First-principles data

Within r2SCAN, Ba2PdGa3Sn4 (space group P-4m2) is found to have a formation energy from the elements of -0.5 eV per atom.